Simulation summary

the reaction Al(CH3)I2* → Al(CH3)I* + I* on Mo(110) | RPBE//rev-vdW-DF2 (remark: the path may not begin at the reactant's pose) | saddle-point energy with respect to the gaseous reactant: -0.01 eV
CO2(ads) → CO(ads) + O(ads) on Ru(0001) with a preadsorbed CO density of 9.8 nm⁻², 1.02 nm² cell | optB88-vdW//rev-vdW-DF2 (remark: the same calculation in rev-vdW-DF2 missed its lab check on clean surfaces' barriers; the barrier may be too high, as the path starts above the reactants' lowest state; any barrier to entering the layer is left out) | saddle-point energy with respect to the gaseous reactant: 0.24 eV